Compound	Space group	Case	Method	Remark	Result
α-cristobalite SiO2(101) with 4.9 single silanols per nm²	-	Cl atom (bonded to Hf; accepting an H bond from O; Cl-Hf 2.37 Å; one of 2 alike) of intact adsorbed HfCl4, coverage 0.61 per nm²	r2SCAN ΔSCF on r2SCAN+rVV10 geometries	its lab check passed, but had no case like this	EB(Cl 2p3/2) (adsorbate-free surface E_vac = 0, calibrated to one experimental line) 204.84 eV
Al_Ti defect 0.2 Å beneath the Si/Ti-terminated (0001) surface of Ti5Si3	-	-	rev-vdW-DF2	this method missed its lab check on pure metals; reference state: run without spin, though it may be magnetic	energy of segregation from the corresponding site 5.1 Å deep to this site (negative if favorable) -1.15 eV
intermediate in the aqueous cleavage of the Si-N bond of Si(NH2)3-N(SiH3)2 (a cluster model of silicon nitride) by HF2⁻	-	3 further explicit waters, etchant at 1 mol/L, associative path; at this point: adduct	ωB97M-V/SMD//B3LYP-D4	-	Si(central)–N(leaving) Wiberg index 0.64; intrinsic atomic orbital (IAO) charge on the Si center 1.76 e; net atomic charge of the leaving N from IAO population analysis -1.34 e; Wiberg bond index (WBI) for the new Si-F bond 0.48
isolated neutral Ni–Sn atom pair	-	b = 0 trajectory on the lowest electronic state found, as a function of relative translational energy	scalar-relativistic PBE0	not checked against measurements	classical turning point at 1000 eV 0.619 angstrom; classical turning point at 3000 eV 0.4475 angstrom
V_O + 2 H near the m-HfO2(001)/a-SiO2 interface	-	0.5 Å from interface 2 in m-HfO2	TASK	one site in one model; a metastable level in HSE06; includes a wider rearrangement of the stack; the same calculation in HSE06 missed its lab check	ε(+1/0) − E_VBM (monoclinic HfO2) 0.65 eV
OH-terminated anatase TiO2(001) (4.7 terminal OH nm⁻²)	-	C atom (bonded to 3 H and Si; one of 3 alike) of intact adsorbed SiMe3(NMe2), surface coverage 0.78 nm⁻²	PBEsol ΔSCF on r2SCAN+rVV10 geometries	its lab check passed, but had no case like this; the real surface's full reconstruction is left out; at best metastable, as a reacted form is lower	EB(C 1s) (adsorbate-free surface E_vac = 0, calibrated to one experimental line) 289.29 eV
Cu_5 on clean β-Mo2N(001)	-	most stable three-dimensional or standing geometry	DFT-PBEsol	-	smallest Cu-Cu separation within the cluster 2.31 angstrom; shortest distance to a surface N atom 1.91 angstrom; cluster charge by Bader (QTAIM) partitioning -0.48 e; ms of the cluster (Hirshfeld, net) 0.0 Bohr magnetons; binding energy of the cluster to the surface, relative to the free cluster in the same frozen geometry (positive if bound) 9.31 eV
the gas-phase reaction Ti(CH2SiMe3)(NMe2)3 → Ti(NMe2)3 + CH2SiMe3	-	-	a collision-limit estimate on PBE0-D3(BJ)	not checked against measurements	log10 of the upper-bound first-order rate constant (s⁻¹) in the high-pressure limit at 200 °C -9.3; log10 of the upper-bound first-order rate constant (s⁻¹) in the high-pressure limit at 300 °C -4.1; log10 of the upper-bound first-order rate constant (s⁻¹) in the high-pressure limit at 400 °C -0.4
C	Fd-3m	Hg on C's site, net spin 3 μB at charge +1 and 2 μB at charge 0	DFT-r2SCAN	the spin is unsure; the carrier changes its orbital on the way; such barriers missed their lab check, and real ones can be far lower	classical thermal barrier for hole capture from the 1D configuration-coordinate model, starting charge state 0 1.48 eV; Eb (Marcus), hole capture, q = 0 2.42 eV
amorphous form of Ga2O3	-	Ga atom (neighbours O at 1.83, 1.91, 1.97, 1.98 and 1.98 Å; nearest metal Ga at 2.72 Å; 4.62 Å from the defect) at an O vacancy (charge +1; the missing O was bonded to 3 Ga; nearest metals Ga at 1.7 Å, Ga at 2.1 Å, Ga at 2.4 Å, Ga at 2.6 Å and Ga at 3.3 Å)	DFT-r2SCAN	not checked against measurements; a learned potential made the glass; this method's Ga and In couplings were 30 to 70% too small in two measured radicals; the isotropic part lacks core polarization; this form is never the stable one in HSE06	⁶⁹Ga Fermi-contact hyperfine constant 42.8 MHz; ⁶⁹Ga principal HFCC (smallest in magnitude) 40.6 MHz; intermediate-magnitude principal value of the ⁶⁹Ga hyperfine tensor 41.0 MHz; largest-magnitude principal value of the ⁶⁹Ga hyperfine tensor 46.8 MHz
the reaction W(Cp)* + O* → W(cyclo[CCHCHCHCH])* + OH* on W(110)	-	-	rev-vdW-DF2	this method missed its lab check	activation barrier with respect to the separately adsorbed reactants 1.42 eV
Al2O3 (amorphous, 7.2 surface OH per nm²)	-	C atom (bonded to H and 2 N; one of 2 alike) of intact adsorbed 1,2,4-triazole, surface coverage 0.90 nm⁻²	r2SCAN ΔSCF on r2SCAN+rVV10 geometries	one small patch, and a learned potential made the glass; the surface is metastable, as it has a lower form; less sure, as electrons probably drifted into a level that the hole pulls down	EB(C 1s) (adsorbate-free surface E_vac = 0, calibrated to one experimental line) 292.10 eV
HfO2 (amorphous, 6.7 surface OH per nm²)	-	Al atom (in C4H10Al; bonded to 2 C, and to 2 O of the surface) of the adsorbed product of the step O-H* + AlEt3 → O-AlEt2* + C2H6, surface coverage 0.84 nm⁻²	r2SCAN on r2SCAN+rVV10 geometries	one small patch, and a learned potential made the glass; the product may have lower forms	ground-state QTAIM charge of Al 2.36 e; final-state partial charge on Al from Bader analysis, including the charge of the core hole 2.55 e; ΔN_Bader of the adsorbate (core-hole state minus ground state, overestimates charge transfer) 0.24
gas-phase reaction Hf(CH3O)(MeCp)2(CH3) + Si(OH)(NH2)3 → Hf(OSi(NH2)3)(CH3O)(MeCp)(CH3) + MeCpH	-	second reactant: a molecular model of a silanol on nitride; surface modeled: silicon nitride; MeCpH: 1-methylcyclopentadiene	r2SCAN-D4//ωB97X-D3(BJ)	not checked against measurements	enthalpic barrier at 298 K from infinitely separated reactants along the singlet reaction path 26.4 kJ mol⁻¹
CHCCHC_ad → 2 CHC_ad on Ru(0001)	-	-	RPBE//rev-vdW-DF2	not checked against measurements	energy change of the surface reaction, each species adsorbed on its own 0.03 eV
Te1 Zn1	No. 216	30° Shockley partials, Burgers vector 1/6⟨112⟩, line along ⟨110⟩, glide plane (111), core structure: glide set, unreconstructed, dipole array with cores 20 Å apart	DFT-r2SCAN	not checked against measurements	most acute bond angle at the tellurium core 85 degrees; upper limit of the bond-angle range at the Te core 134 degrees; lowest Voronoi volume change per atom with respect to the bulk, Te core -2.5 %; max. ΔV/V_bulk of the atomic Voronoi cells at the Te core 10.7 %
gas-phase dissociation TiCpH3 → TiCpH2 + H	-	-	CCSD(T)//ωB97X-D3(BJ)	not checked against measurements; some of this molecule's thresholds have a large triples correction	bond cleavage energy at 0 K 2.48 eV
elementary step MoOF3* + * → MoF3* + O* on Mo(111)	-	-	optB88-vdW//rev-vdW-DF2	the same calculation in rev-vdW-DF2 missed its lab check	activation energy from the adsorbed reactant 0.69 eV
ferroelectric LiTaO3	R3c	Al on Ta's site	DD-RSH-CAM	-	E(4+/3+) - E_VBM 1.38 eV; E_CBM - E(4+/3+) 5.24 eV
gas-phase dissociation InMe2(NHMe)⁻ → InMe2 + NHMe⁻	-	-	ωB97M-V//ωB97X-D3(BJ)	not checked against measurements	D(0 K) 2.75 eV
an isolated pair of neutral S and Ti atoms	-	lowest electronic state found, the interaction energy over the bare nuclei's repulsion	scalar-relativistic r2SCAN	not checked against measurements; r2SCAN's free Ti atom has a configuration that isn't the lowest in CCSD(T)	φ(r = 0.8 Å) 0.0295; φ(r = 0.9 Å) 0.0201; φ(r = 1 Å) 0.0137; φ(r = 1.1 Å) 0.00953; φ(r = 1.2 Å) 0.00662; φ(r = 1.3 Å) 0.00443
HexSH adsorbed on hydroxylated monoclinic ZrO2(-111), with 4.5 bridging OH per nm²	-	coverage 0.75 × 10¹⁴ cm⁻², molecular state	r2SCAN+rVV10	at best metastable, as a reacted form is lower in r2SCAN+rVV10	deformation energy of the surface 0.11 eV; adsorbate distortion energy 0.06 eV; interaction energy of the deformed adsorbate and surface -1.40 eV; adsorption energy contribution from nonlocal vdW correlation -0.56 eV
amorphous indium gallium zinc oxide with an atomic ratio of In:Ga:Zn = 5:1:3	-	O atom (bonded to 4 In at 2.16 to 2.24 Å), quenched sample no. 3, free of defects	LAK on r2SCAN geometries	such values missed their lab check; a learned potential made the glass	¹⁷O QCC (C_Q) 2.17 MHz
polar orthorhombic (Pca21) HfO2 with C on 3.12% of the cation sites	-	zero pressure, one Hf31CO64 SQS	DFT-r2SCAN	not checked against measurements	isotropic aggregate bulk modulus, (KV + KR)/2 211 GPa; shear modulus (Voigt–Reuss–Hill average) 109 GPa